Formula & Case & Functional & Density of states within about 0.2 eV of the Fermi level [states/eV per atom] & Mean Fermi velocity [10⁵ m/s] & Energy relative to the unstrained cell [meV/atom] & Mean in-plane stress, positive in tension [GPa] \\
\hline
infinite-layer SrCuO2 & -3.6% biaxial strain in the (100) plane, other dimensions held & vdW-DF & 0.194 & 6.332 & 28.99 & -9.894 \\